[r2SCAN+rVV10] Sb4Se5S (P21/m, #11): calculated band gap = 0.61 eV
[HSEsol] BiRuO4 (C2/c, #15): calculated band gap = 1.09 eV